Simulation summary

## Cu2Al3(10-11) surface (R-3m, No. 166), 7.3 Å slab
DFT-PBE results
theoretical E_g: 0.00 eV

## D019 Ti3Ga (P63/mmc), W substituting for Ti, 1 in 18
DFT-PBEsol results
substitution energy E_sub: 0.47 eV